{"compound": "amorphous In-Ga-Zn-O (In:Ga:Zn = 1:3:2)", "system": "nearest metal to an H on metal at an O vacancy holding one H (charge -1; with two electrons trapped on metals)", "method": "r2SCAN ΔSCF", "remark": "not checked against measurements; a learned potential made the glass; some sites may ionize in a larger cell; some sites include a lasting rearrangement of the glass; most sites are probably less stable than at charge +1", "scatter (1σ) of the core-level Ga 2p binding-energy shift (over 15 sites where that is Ga) [eV]": 0.20}